First-principles data

Mg1 Pb2 Se3 (P-3m1, trigonal), Pb_Se^0 center (site 4 of 4), periodic cell with 48 atoms by PBEsol+SOC (remark: doubtful) => net spin magnetic moment per cell 0.179 μ_B, largest single-site spin moment (m_max) 0.032 μ_B
Ba2 Mn1 O6 Re1 (I4/mmm, tetragonal), V_O^0 center (site 1 of 2), periodic cell with 30 atoms by HSE06 (remark: doubtful) => net spin magnetic moment per cell 9.999 μ_B, largest single-site spin moment (m_max) 4.457 μ_B
Nb1 O10 Ta1 V2 (P1, triclinic), v_O^0 center (site 7 of 10), periodic cell with 28 atoms by PBEsol (remark: doubtful: it relaxed to a cell whose proportions differ from the given one's by over 8%) => net spin magnetic moment per cell 2 μ_B, largest single-site spin moment (m_max) 0.448 μ_B
Ba4OBr6 (P63mc), Y substituting for Ba (10-fold site), 1 in 16 by r²SCAN => net spin magnetic moment per cell 1 μ_B